First-principles data

HSEsol predicts that Zr$_{2}$Ti$_{3}$Ge$_{4}$ [P2$_{1}$/c, no. 14] has a density of states within about 0.4 eV of the Fermi energy of 0.470 states/eV per atom.
HISS gives a neutral Zr vacancy (8-fold site) in Zr5Sn3S [P63/mcm] (36-atom cell) a density of states within about 0.4 eV of the Fermi energy of 0.427 states/eV per atom.
HISS predicts that a substitutional cerium impurity at the titanium site (6-fold site) in epsilon-titanium monoxide (Ce doping level: 11.1%) (remark: doubtful: the average over energy may be far from the value at the Fermi level itself, and can even change the other way) has a density of states within about 0.4 eV of the Fermi energy of 0.061 states/eV per atom.
LDA predicts that a substitutional carbon impurity at the nitrogen site in ZrNb$_{2}$N$_{3}$ [R32, no. 155] (C doping level: 16.7%) has a density of states within about 0.4 eV of the Fermi energy of 0.377 states/eV per atom.
MS1 gives a substitutional zinc impurity at the silicon site (5-fold site) in NpIr$_{2}$Si$_{2}$ [P4/nmm, no. 129] (Zn doping level: 25%) (remark: not the ground state) a density of states within about 0.4 eV of the Fermi energy of 1.022 states/eV per atom, a spin polarisation of the electronic states near the Fermi level of 48.80 %, a net spin magnetisation per cell of 6.759 μ_B and a largest local spin magnetic moment μ$_{spin}$ of 3.452 μ_B.
HISS predicts that a substitutional nickel impurity at the gold site in LaAu$_{2}$ZnAl$_{2}$ [C2/m, no. 12] (substituted fraction x = 1/8) has a density of states within about 0.4 eV of the Fermi energy of 0.401 states/eV per atom.
rVV10 predicts that VSnS4 [C2/m] has a density of states within about 0.4 eV of the Fermi energy of 0.508 states/eV per atom, a spin polarisation of the electronic states near the Fermi level of 47.90 % and a largest local spin magnetic moment μ$_{spin}$ of 0.741 μ_B.
optB86b-vdW gives a substitutional manganese impurity at the copper site in Sr$_{2}$Cu [I4/mcm, no. 140] (substituted fraction x = 1/8) a density of states within about 0.4 eV of the Fermi energy of 0.913 states/eV per atom, a spin polarisation of the electronic states near the Fermi level of -9.74 %, a net spin magnetisation per cell of 3.996 μ_B and a largest local spin magnetic moment μ$_{spin}$ of 3.837 μ_B.
HSE06 gives Ta2Ni2GeSi [Pmc21] a density of states within about 0.4 eV of the Fermi energy of 0.380 states/eV per atom.
r2SCAN predicts that Cs$_{2}$BiF$_{6}$ [P$\bar{3}$m1, no. 164] (remark: doubtful: the average over energy may be far from the value at the Fermi level itself, and can even change the other way) has a density of states within about 0.4 eV of the Fermi energy of 0.305 states/eV per atom.
optPBE-vdW predicts that a substitutional cadmium impurity at the magnesium site in MgY$_{2}$N [P6$_{3}$/mmc, no. 194] (substituted fraction x = 1/8) has a density of states within about 0.4 eV of the Fermi energy of 0.868 states/eV per atom.
rVV10 predicts that NbV5Mo2 [I4/mmm] has a density of states within about 0.4 eV of the Fermi energy of 1.339 states/eV per atom.
PBEsol gives a substitutional tellurium impurity at the selenium site (next to 2 Hf and 1 V) in a sheet of HfVS$_{2}$Se$_{2}$ (substituted fraction x = 1/12) a density of states within about 0.4 eV of the Fermi energy of 0.507 states/eV per atom, a spin polarisation of the electronic states near the Fermi level of 59.58 %, a net spin magnetisation per cell of 6.456 μ_B and a largest local spin magnetic moment μ$_{spin}$ of 1.073 μ_B.
HSE06 gives a substitutional cadmium impurity at the aluminum site in Ti$_{5}$ZnAl$_{2}$ [C2/m, no. 12] (substituted fraction x = 1/8) a density of states within about 0.4 eV of the Fermi energy of 0.686 states/eV per atom.
PBEsol gives Si substituting for As (9-fold site) in YRu6As4 [P-6m2] (1 in 12) a density of states within about 0.4 eV of the Fermi energy of 0.603 states/eV per atom.
r2SCAN gives a neutral Cu interstitial in MoVS3Se [Pmm2] (24-atom cell) a density of states within about 0.4 eV of the Fermi energy of 0.413 states/eV per atom.
r2SCAN predicts that Hf substituting for Ta (13-fold site) in Ta3Mn [P4/mmm] (1 in 24) has a density of states within about 0.4 eV of the Fermi energy of 0.684 states/eV per atom.
HISS gives a neutral Nb-on-Pd antisite (site 3 of 4) in YNb2Pd9 [P4/mmm] (24-atom cell) a density of states within about 0.4 eV of the Fermi energy of 0.286 states/eV per atom.
SCAN+rVV10 gives a neutral selenium monovacancy in NbBSe [R$\bar{3}$m, no. 166] (24-atom supercell) a density of states within about 0.4 eV of the Fermi energy of 0.240 states/eV per atom.
HSE06 predicts that a substitutional calcium impurity at the yttrium site in YZn$_{6}$Ga$_{2}$ [P4/mmm, no. 123] (substituted fraction x = 1/4) has a density of states within about 0.4 eV of the Fermi energy of 0.205 states/eV per atom.
PBEsol predicts that a neutral platinum monovacancy (site 1 of 3) in Pt$_{5}$Ag$_{3}$ [Cm, no. 8] (32-atom supercell) has a density of states within about 0.4 eV of the Fermi energy of 0.778 states/eV per atom.
vdW-DF2 gives a substitutional tantalum impurity at the vanadium site (site 3 of 3) in V$_{10}$Si$_{6}$C [P$\bar{3}$1m, no. 162] (substituted fraction x = 1/20) a density of states within about 0.4 eV of the Fermi energy of 0.714 states/eV per atom.
vdW-DF-cx gives V$_{4}$AlC$_{2}$P [P$\bar{6}$m2, no. 187] a density of states within about 0.4 eV of the Fermi energy of 0.510 states/eV per atom.
r2SCAN+SOC gives a neutral potassium interstitial in KBaTa$_{2}$O$_{6}$ [Fm$\bar{3}$m, no. 225] (30-atom supercell) a density of states within about 0.4 eV of the Fermi energy of 0.186 states/eV per atom.
r2SCAN+SOC gives ZrTaV2Ge2 [P4mm] a density of states within about 0.4 eV of the Fermi energy of 0.441 states/eV per atom.
HSE03 gives VWIr$_{2}$ [P4/mmm, no. 123] a density of states within about 0.4 eV of the Fermi energy of 0.630 states/eV per atom.
PBEsol gives ordered Y4Te0.5Se0.5S4 [P-1] a density of states within about 0.4 eV of the Fermi energy of 0.354 states/eV per atom and a mixing energy relative to Y$_{4}$SeS$_{4}$ and Y$_{4}$TeS$_{4}$ in the C2/m structure of 4.140 meV atom⁻¹.
r2SCAN+rVV10 gives Sr$_{2}$TiRuO$_{6}$ [Fm$\bar{3}$m, no. 225] (remark: doubtful) a density of states within about 0.4 eV of the Fermi energy of 0.230 states/eV per atom.
BEEF-vdW predicts that Zr$_{10}$Si$_{7}$ [P$\bar{3}$1m, no. 162] has a density of states within about 0.4 eV of the Fermi energy of 0.614 states/eV per atom.
r2SCAN gives Ru$_{2}$RhCo$_{5}$ [P3m1, no. 156] a density of states within about 0.4 eV of the Fermi energy of 1.006 states/eV per atom, a spin polarisation of the electronic states near the Fermi level of -22.67 % and a largest local spin magnetic moment μ$_{spin}$ of 2.022 μ_B.
PBEsol gives Cu2HgSnSeTe3 [Cm] a density of states within about 0.4 eV of the Fermi energy of 0.155 states/eV per atom.
HSE06 gives Nb$_{2}$Mo$_{4}$IrRh [Pm, no. 6] a density of states within about 0.4 eV of the Fermi energy of 0.791 states/eV per atom.